Simulation summary

MgRuGa2 (Cmcm, no. 63) | DFT-r2SCAN | absolute value of the nuclear quadrupole coupling constant of ruthenium 20.4 MHz | highest nuclear quadrupole resonance frequency of ruthenium 5.89 MHz | principal component of the electric field gradient at the gallium site -8.61 ×10²¹ V/m² | quadrupole asymmetry parameter for gallium 0.61 | absolute value of the nuclear quadrupole coupling constant of gallium 35.6 MHz | highest nuclear quadrupole resonance frequency of gallium 18.9 MHz
WNi12Sn3 (P4/mmm, no. 123) | DFT-r2SCAN | ρλ product along the least favorable axis 67.7 ×10⁻¹⁶ Ω m²
Sc2NiPt3Ga2 (P3m1, no. 156) | DFT-r2SCAN | real relative permittivity (n² − k²) at 633 nm -2.1 | imaginary part of the dielectric function at 633 nm 16
ScTi2Ir2 (Cmcm) | DFT-r2SCAN | avg. Bader vol. (Sc) 9.9 Å³ | avg. Bader vol. (Ti) 11.7 Å³ | avg. Bader vol. (Ir) 23.4 Å³